Task: estimate the HSE06 result for a near-interface interstitial H atom in the Al2O3-on-Al0.25Ga0.75N(0001) stack (5.0 Å into the Al0.25Ga0.75N from interface 2, the N face, (000-1), of Al0.25Ga0.75N against Al2O3, bonded to 1 Ga + 1 N at charge +1, bonded to 1 Al + 2 Ga at charge -1) (remark: one site in one model; this method missed its lab check).
Answer: +1/-1 CTL relative to the Al0.25Ga0.75N VBM 2.90 eV, depth of the (+1/-1) level below the Al0.25Ga0.75N conduction band minimum 0.82 eV, (+1/-1) charge transition level above the VBM of amorphous Al2O3 3.94 eV and trap depth below the conduction band of amorphous Al2O3, +1/-1 transition 1.50 eV